DFT results

amorphous In-Ga-Zn oxide (In:Ga:Zn = 2:1:2), In atom (neighbours O at 2.08, 2.12, 2.16, 2.16 and 2.22 Å; nearest metal Zn at 3.03 Å; 3.17 Å from the defect) at interstitial H (charge 0; as H on metal; nearest metals Zn at 1.7 Å, In at 2.0 Å, Zn at 3.1 Å, In at 3.2 Å and Ga at 3.3 Å) by LAK on r2SCAN geometries (remark: a learned potential made the glass; the structure isn't a minimum in HSE06; this form is never the stable one in HSE06) => spin-up minus spin-down s-electron count in the atomic PAW sphere -0.003 electrons, p-projected spin density integrated over the atomic PAW sphere -0.003 electrons, d-projected spin population within the atomic PAW sphere 0.000 electrons
reaction Ru(CH3)Cp(CO)2* + O* → Ru(CH2)Cp(CO)2* + OH* on Ru(0001) by r2SCAN+rVV10//rev-vdW-DF2 (remark: this method puts whole depositions too far uphill) => ΔrE for separately adsorbed species 0.00 eV
gas-phase dissociative ionization e⁻ + InH(OtBu) → In(OtBu) + H⁺ + 2 e⁻ by ωB97M-V//ωB97X-D3(BJ) (remark: not checked against measurements) => 0 K thermochemical limit for the reaction 14.37 eV
O6 Rb1 Te2 (space group Fd-3m), r²SCAN geometry by r2SCAN (remark: its Fermi surface is small, so slight doping could change this greatly) => mean Fermi velocity vF 6.08 ×10⁵ m/s
a (001) superlattice of rutile TiO2 and SnO2, 1 and 3 cation planes in turn, stress-free, space group Cmmm, the ideal rutile cell's axes a ≤ b, single domain at 0 K and fixed strain by r2SCAN+rVV10 with PBEsol's Born charges and ε∞ (remark: this method missed its lab check; undoped rutile TiO2 comes out much too soft) => lowest principal static dielectric constant 18.7, second-largest principal static dielectric constant 18.9, maximum principal static relative permittivity 22.2
Ag1 Ca1 (space group Cmcm), r2SCAN-optimized geometry with lattice parameters a < c < b by PBEsol + Boltzmann transport with a constant relaxation time (remark: the same calculation in r2SCAN missed its lab check on Hall coefficients for a constant mean free path; a component's sign depends on the scattering that is assumed) => ordinary RH at 295 K (H ∥ a, low-field limit, negative if electron-like) -0.490 ×10⁻¹⁰ m³/C, ordinary Hall coefficient R0 at 295 K in a weak field parallel to b (negative for electron-like carriers) -0.327 ×10⁻¹⁰ m³/C, ordinary part of the weak-field Hall coefficient at 295 K for H//c (RH < 0 if electron-like) -0.864 ×10⁻¹⁰ m³/C, direction-averaged ordinary low-field Hall coefficient RH at 295 K (negative for electrons) -0.560 ×10⁻¹⁰ m³/C
TiN(111), with a full layer of NH in the places of the next N, band of the bend of NH bonded to three Ti (mixed with the skeletal bend at NH bonded to three Ti; the 3rd highest in wavenumber of 3 such; 17 modes per cell), 0.9 nm² cell by rev-vdW-DF2 (remark: such values missed their lab check in r2SCAN+rVV10; an idealized termination) => intensity-weighted harmonic frequency ΣI_iω_i/ΣI_i 494 cm^-1
bare amorphous InGaZnO4, surface O atom (bonded to H, Ga and In; donating an H bond to O; 0.3 Å below the adsorbate-free surface's top heavy atom) beside reacted HBr (split into Br (on Zn) and H (on O)), coverage 0.86 per nm² by r2SCAN on r2SCAN+rVV10 geometries (remark: one small patch, and a learned potential made the glass; other products may be lower) => atoms-in-molecules (AIM) charge on O in the ground state -1.25 e, final-state partial charge on O from Bader analysis, including the charge of the core hole -0.81 e
layered hexagonal (held flat) AlN with Zn on 8.33% of the cation sites and O on 8.33% of the anion sites, stress-free, one quasi-random Al44Zn4N44O4 cell by LDA (remark: the same calculation in HSE06 missed its lab check) => calculated bandgap energy (counting any defect levels) 3.18 eV
antiparallel SnS2/HfS2 heterobilayer with AbC BaC stacking (SnS2 on top), bottom-up stacking notation, uppercase anions, strained into a commensurate 1×1 cell by rev-vdW-DF2 (remark: not checked against measurements) => energy of the valence band top measured from the vacuum level above -6.633 eV, conduction band minimum relative to the top vacuum level -5.508 eV
amorphous ternary oxide containing indium and gallium in a mole ratio of 3 to 1, O atom (bonded to 1 In and 2 Ga; to 2 In and 2 Ga without the defect; 2.62 Å from the defect) at interstitial H (charge +1; as a hydroxyl; nearest metals Ga at 2.4 Å, In at 2.5 Å, Ga at 2.5 Å, In at 2.5 Å and In at 2.6 Å) by HSE06 on r2SCAN geometries (remark: such values missed their lab check; a learned potential made the glass; the structure isn't a minimum in HSE06) => ¹⁷O NMR quadrupolar coupling parameter C_Q 4.93 MHz
gaseous Hf(NMe2)2(NEtMe)⁺, singlet, cation of: bis(dimethylamido)(ethylmethylamido)hafnium by ωB97X-D3(BJ) => ZPE 7.523 eV